Simulation summary

## melt-quenched amorphous InGaZnO$_{4}$ (quench rate 270 K/ps), O atom (bonded to 2 In, 1 Ga and 1 Zn; to 1 In, 1 Ga and 2 Zn without the defect; 2.00 Å from the defect) at an O vacancy holding one H (charge +1; as H on metal; the missing O was bonded to 1 In and 2 Zn; nearest metals Zn at 1.8 Å, In at 2.2 Å, Zn at 2.3 Å, In at 2.8 Å and Ga at 3.1 Å)
r2SCAN results
remark: not checked against measurements; a learned potential made the glass; includes a lasting rearrangement of the glass; without the cell's charged background, about 0.2 eV higher per unit of positive charge; with the core hole its sign may differ
O 1s XPS binding energy shift (initial-state approximation) referenced to the mean of all O sites in the defect-free film: 0.54 eV
ΔE$_{B}$(O 1s, initial state) with respect to the same site in the defect-free cell: -0.03 eV